1. ordered Ta1.5Nb0.5CN(11-20) surface (P-6m2, hexagonal), 6.0 Å thin film: N12 electronic DOS in a window of about ±0.2 eV centered on the Fermi energy 0.637 states/eV per atom
2. AlGeY (I4/mmm, tetragonal): optB88-vdW electronic DOS in a window of about ±0.4 eV centered on the Fermi energy 0.426 states/eV per atom
3. Na2SiTeO6 (R3), Cl substituting for O (4-fold site), 1 in 24: hybrid DFT (HSE06) computed largest Eg near the Fermi energy 2.510 eV, computed energy separation between the highest filled and lowest empty states 1.212 eV, net μ_spin per cell 1 μB, largest single-site spin moment (m_max) 0.158 μB
4. ZrNi2Sn (P63/mmc), (10-10) surface, 3.7 Å film: DFT (r2SCAN) surface energy 2.25 J/m2
5. In2SeS (P2/m): DFT-PBEsol (remark: doubtful) electron band mass 0.19 m_0
6. Ba2Ir2O3S (Pm, monoclinic): HISS (remark: doubtful: it includes the strain energy of another functional's geometry) BaIrO2–BaIrS2 mixing energy (Cmcm endmembers as reference) 86.88 meV atom⁻¹
7. CaCo2In9 (P6/mmm, hexagonal): DFT (r2SCAN) lattice constant a 8.699 Å, c 4.170 Å
8. InSc6Zn (P4/mmm, tetragonal), Cd(Zn) defect, 1 out of 4: hybrid DFT (HSE06) electronic DOS in a window of about ±0.4 eV centered on the Fermi energy 1.103 states/eV per atom